Crystal & Case & Method & Remark & Result \\
\hline
bare noncrystalline HfO$_2$ & reaction SiMe3(NMe2) → SiMe3* + NMe2* (SiMe3(NMe2) = (dimethylamino)trimethylsilane), 1.19 nm² cell & r2SCAN+rVV10 & one patch of a glass that a learned potential made & Bader charge of the reacting O atom at the transition state -1.50 e; Bader charge of the reacting Hf atom at the transition state 2.68 e; Bader charge of the reacting Si atom at the transition state 2.94 e; Bader charge of the reacting N atom at the transition state -1.26 e \\
α-cristobalite SiO$_2$(101) at a single-silanol coverage of 4.9 groups/nm² & etch step (*NH)2(*O)SiF + HF(g) → (*NH)2SiF2 + *OH (HF breaking the Si-O back bond; NH in place of two of the site's O neighbours), 1.63 nm² cell & r2SCAN+rVV10 & charges from the smooth valence density & Bader charge of the reacting O atom at the transition state -1.57 e; Bader charge of the reacting Si atom at the transition state 3.19 e; Bader charge of the reacting F atom at the transition state -0.80 e; Bader charge of the reacting H atom at the transition state 0.69 e \\
amorphous TiO$_2$ film surface with an areal OH density of 4.1/nm² & reaction O-H* + Ti(NMe2)4 → O-Ti(NMe2)3* + HNMe2 (Ti(NMe2)4 = tetrakis(dimethylamido)titanium) at a full inhibitor layer of butanethiol (bound by BuSH + OH* → C4H9S* + H2O; 2.7 per nm²), less one molecule per cell,, 1.46 nm² cell & r2SCAN+rVV10 & one patch of a glass that a learned potential made & Bader charge of the reacting O atom at the transition state -1.24 e; Bader charge of the reacting H atom at the transition state 0.59 e; Bader charge of the reacting Ti atom at the transition state 2.06 e; Bader charge of the reacting N atom at the transition state -1.24 e \\
bare TiN(100) & reaction [CH3O]* + Ru(dmbd)(CO)3 → [CH3O]Ru(dmbd)(CO)2* + CO (Ru(dmbd)(CO)3 = tricarbonyl(2,3-dimethylbutadiene)ruthenium) at a full inhibitor layer of trimethoxy(propyl)silane (bound by Si(nPr)(OMe)3 → SiC5H13O2* + CH3O*; 1.7 per nm²), 1.78 nm² cell & r2SCAN+rVV10 & - & Bader charge of the reacting O atom at the transition state -1.18 e; Bader charge of the reacting Ru atom at the transition state 1.01 e; Bader charge of the reacting C atom at the transition state 1.04 e \\
amorphous Al$_2$O$_3$ film surface with an areal OH density of 7.2/nm² & reaction Ru(tmm)(CO)3 → Ru(tmm)(CO)2* + CO (Ru(tmm)(CO)3 = tricarbonyl(trimethylenemethane)ruthenium) at a full inhibitor layer of bis(dimethylamino)dimethylsilane (bound by SiMe2(NMe2)2 + H* → SiC4H12N* + C2H7N; 1.8 per nm²), less one molecule per cell,, 1.11 nm² cell & r2SCAN+rVV10 & an unconfirmed saddle; one patch of a glass that a learned potential made; the slab has a lower form & Bader charge of the reacting O atom at the transition state -1.41 e; Bader charge of the reacting Ru atom at the transition state 0.90 e; Bader charge of the reacting C atom at the transition state 1.07 e \\
AlN (10$\bar{1}$0) surface, OH:Al = 1:1 and H:N = 1:1 in the top layer, OH on Al and H on N & reaction O-H* + MoO2Cl2 → O-MoO2Cl* + HCl (first ligand exchange), 0.93 nm² cell & r2SCAN+rVV10 & - & Bader charge of the reacting O atom at the transition state -1.36 e; Bader charge of the reacting H atom at the transition state 0.48 e; Bader charge of the reacting Mo atom at the transition state 2.63 e; Bader charge of the reacting Cl atom at the transition state -0.57 e \\
Ru (0001), bare & reaction [C6H15O3Si]* + Ru(chd)(CO)3 → [C6H15O3Si]Ru(chd)(CO)2* + CO (Ru(chd)(CO)3 = tricarbonyl(1,3-cyclohexadiene)ruthenium) at a full inhibitor layer of trimethoxy(propyl)silane (bound by Si(nPr)(OMe)3 → SiC6H15O3* + ½ H2; 1.9 per nm²), 1.57 nm² cell & r2SCAN+rVV10 & - & Bader charge of the reacting O atom at the transition state -1.39 e; Bader charge of the reacting Ru atom at the transition state 0.80 e; Bader charge of the reacting C atom at the transition state 1.17 e \\
hydroxylated monoclinic ZrO2(-111), with 4.5 bridging OH per nm² & reaction RuCpEt(CO)2 → Ru(C5H5)Et(CO)* + CO (RuCpEt(CO)2 = dicarbonyl(cyclopentadienyl)(ethyl)ruthenium), 1.33 nm² cell & r2SCAN+rVV10 & - & Bader charge of the reacting O atom at the transition state -1.26 e; Bader charge of the reacting Ru atom at the transition state 0.84 e; Bader charge of the reacting C atom at the transition state 1.05 e \\